| crystal | space group | system | method | remark | result |
|---|---|---|---|---|---|
| ZnCu | Fd-3m | - | HSE06 hybrid DFT | - | density of states N(E) averaged over approximately E$_{F}$ ± 0.4 eV 0.220 states/eV per atom |
| Y$_{4}$Ni$_{2}$InSn$_{4}$ | P$\bar{1}$, no. 2 | neutral V$_{Y}$ center (16-fold site), 33-atom cell | SOGGA11 | - | density of states N(E) averaged over approximately E$_{F}$ ± 0.4 eV 0.535 states/eV per atom |
| Cu$_{4}$Sn$_{3}$Pb$_{5}$ | P$\bar{4}$3m, no. 215 | - | HISS | doubtful | density of states N(E) averaged over approximately E$_{F}$ ± 0.4 eV 0.513 states/eV per atom; ΔE$_{mix}$ vs. Fm$\bar{3}$m CuSn$_{2}$ and Fm$\bar{3}$m CuPb$_{2}$ 14.50 meV per atom |
| Sc$_{6}$Te$_{5}$ | C2/m, no. 12 | - | HSEsol+SOC | - | density of states N(E) averaged over approximately E$_{F}$ ± 0.4 eV 0.667 states/eV per atom |
| Ta$_{2}$W$_{2}$S$_{3}$Se$_{5}$ | P3m1, no. 156 | neutral V$_{S}$ center (site 2 of 3), 36-atom cell | rVV10 | - | density of states N(E) averaged over approximately E$_{F}$ ± 0.4 eV 0.396 states/eV per atom |
| CaRhAl$_{11}$ | P$\bar{1}$, no. 2 | neutral Al$_{i}$ center, 26-atom cell | r2SCAN+SOC | - | density of states N(E) averaged over approximately E$_{F}$ ± 0.4 eV 0.367 states/eV per atom |
| Zr$_{5}$Ge$_{3}$O | P6$_{3}$/mcm, no. 193 | neutral V$_{Zr}$ center (17-fold site), 36-atom cell | rMS-RPBEl | - | density of states N(E) averaged over approximately E$_{F}$ ± 0.4 eV 0.422 states/eV per atom |
| full-Heusler FeCo$_{2}$Ge | - | As$_{Co}$ center, 1 in 16 | DFT (PBEsol) | - | density of states N(E) averaged over approximately E$_{F}$ ± 0.4 eV 1.015 states/eV per atom; spin polarisation in the vicinity of the Fermi level -61.03 %; total spin magnetic moment of the cell 40.39 μB; largest local spin magnetic moment μ$_{spin}$ 2.784 μB |
| YAu$_{3}$Ga$_{2}$ | P$\bar{1}$, no. 2 | neutral Y$_{Au}$ center (next to 3 Au, 5 Ga and 2 Y), 24-atom cell | HSE06 hybrid DFT | - | density of states N(E) averaged over approximately E$_{F}$ ± 0.4 eV 0.312 states/eV per atom |
| BaIr$_{2}$O$_{6}$ | P$\bar{3}$1m, no. 162 | neutral V$_{Ir}$ center, 27-atom cell | DFT (PBEsol) | - | density of states N(E) averaged over approximately E$_{F}$ ± 0.4 eV 0.615 states/eV per atom |
| Ca$_{3}$Pd$_{8}$Au | R3m, no. 160 | Zn$_{Au}$ center, 1 in 4 | DFT (PBEsol) | - | density of states N(E) averaged over approximately E$_{F}$ ± 0.4 eV 0.541 states/eV per atom |
| HfZrMoZn | F$\bar{4}$3m, no. 216 | neutral H$_{i}$ center, 32-atom cell | HSEsol | - | density of states N(E) averaged over approximately E$_{F}$ ± 0.4 eV 0.598 states/eV per atom |
| Sc$_{4}$Ga$_{3}$Ge | Pmm2, no. 25 | - | DFT (PBEsol) | - | density of states N(E) averaged over approximately E$_{F}$ ± 0.4 eV 0.731 states/eV per atom |
| Fe$_{3}$CoP$_{4}$ | Pm, no. 6 | - | r2SCAN meta-GGA | - | density of states N(E) averaged over approximately E$_{F}$ ± 0.4 eV 0.344 states/eV per atom; spin polarisation in the vicinity of the Fermi level -23.15 %; largest local spin magnetic moment μ$_{spin}$ 0.630 μB |
| tantalum disulfide | - | N$_{S}$ center in a sheet, 7.14% N | DFT (PBEsol) | doubtful: the average over energy may be far from the value at the Fermi level itself, and can even change the other way | density of states N(E) averaged over approximately E$_{F}$ ± 0.4 eV 0.322 states/eV per atom |
| BaIr$_{2}$B$_{2}$ | I4/mmm, no. 139 | Cl$_{B}$ center, 1 in 10 | SCAN | - | density of states N(E) averaged over approximately E$_{F}$ ± 0.4 eV 0.268 states/eV per atom |
| Si8C2SnGe5 | Fmm2 | - | r2SCAN meta-GGA | - | density of states N(E) averaged over approximately E$_{F}$ ± 0.4 eV 0.097 states/eV per atom; ΔE$_{mix}$ vs. P$\bar{4}$m2 Si$_{4}$CGe$_{3}$ and P$\bar{4}$m2 Si$_{4}$CSn$_{3}$ 17.98 meV per atom |
| ζ′-Au5Sn | - | Re substituting for Sn, 1 in 4 | r2SCAN+SOC | - | density of states N(E) averaged over approximately E$_{F}$ ± 0.4 eV 0.415 states/eV per atom |
| TiMoSn | I4/mmm, no. 139 | neutral Mo$_{Ti}$ center, 30-atom cell | DFT-LDA | - | density of states N(E) averaged over approximately E$_{F}$ ± 0.4 eV 0.800 states/eV per atom |
| BaCo$_{2}$Si$_{2}$ | I4/mmm, no. 139 | Ni$_{Si}$ center, 1 in 10 | r2SCAN meta-GGA | - | density of states N(E) averaged over approximately E$_{F}$ ± 0.4 eV 0.734 states/eV per atom |
| La$_{6}$NSe$_{3}$S$_{2}$ | C2/m, no. 12 | - | HSE06 hybrid DFT | - | density of states N(E) averaged over approximately E$_{F}$ ± 0.4 eV 0.325 states/eV per atom |
| Hf$_{4}$TaSSe$_{9}$ | P1, no. 1 | - | rVV10 | - | density of states N(E) averaged over approximately E$_{F}$ ± 0.4 eV 0.279 states/eV per atom |
| NbMo$_{11}$Al$_{4}$ | Amm2, no. 38 | Ga$_{Al}$ center (next to 11 Mo and 1 Nb), 1 in 8 | r2SCAN meta-GGA | - | density of states N(E) averaged over approximately E$_{F}$ ± 0.4 eV 0.397 states/eV per atom |
| CaAg3Ga2 | P6/mmm | neutral Ga-on-Ag antisite, 36-atom cell | r2SCAN meta-GGA | - | density of states N(E) averaged over approximately E$_{F}$ ± 0.4 eV 0.372 states/eV per atom |